ZrHfNbN3 in P3m1, -2.25% biaxial strain in the (0001) plane
functional: r2SCAN
V/N: 11.2 A^3/atom

RuTaCN in No. 38
functional: HSE06
V/N: 10.4 A^3/atom

B<sub>2</sub>NAs in No. 115, uniaxially strained by -1.6% along [001]
functional: HSE06
V/N: 9.3 A^3/atom

Al<sub>5</sub>N<sub>2</sub>As<sub>3</sub> in No. 160
functional: optB88-vdW
V/N: 18.2 A^3/atom